{"formula": "LaNi2P2", "sg": "#139", "xc": "PBEsol", "density of electronic states g(E) within roughly 0.2 eV on either side of the Fermi level [states/eV per atom]": 0.369, "ħω_p (directional average) [eV]": 4.037, "unscreened plasma energy in the basal plane [eV]": 3.853, "intraband plasma energy for polarisation parallel to the c axis [eV]": 4.384, "ρ0λ averaged over transport directions [10⁻¹⁶ Ω m²]": 15.05, "ab-plane ρ × λ [10⁻¹⁶ Ω m²]": 16.65}
{"formula": "Nb6TiPt", "sg": "#200", "xc": "SG4", "remark": "doubtful: the average over energy may be far from the value at the Fermi level itself, and can even change the other way", "density of electronic states g(E) within roughly 0.2 eV on either side of the Fermi level [states/eV per atom]": 1.368}
{"formula": "CuSnAsTe", "sg": "#160", "xc": "r2SCAN+SOC", "density of electronic states g(E) within roughly 0.2 eV on either side of the Fermi level [states/eV per atom]": 0.182, "mean carrier speed at the Fermi energy [10⁵ m/s]": 4.136}
{"formula": "NiPt2Zn", "sg": "#123", "xc": "vdW-DF-C09", "density of electronic states g(E) within roughly 0.2 eV on either side of the Fermi level [states/eV per atom]": 1.039, "mean carrier speed at the Fermi energy [10⁵ m/s]": 3.321, "spin polarization around the Fermi energy [%]": -0.56, "highest spin moment of any atom [μB]": 0.246}